## Mo2S3 (space group P21/m), +2.25% biaxial strain in the (001) plane
mBEEF results
calculated band gap: 0.00 eV

## monoclinic ZnCdMg4S6 (space group P2/m), under 2 GPa
DD-RSH-CAM results
calculated band gap: 3.02 eV

## rhombohedral SrPb4Te5 (space group R-3m), biaxially strained by -0.8% in the (0001) plane
PBEsol results
calculated band gap: 0.90 eV

## orthorhombic GaMnB (space group Cmmm)
PBEsol+SOC results
calculated band gap: 0.00 eV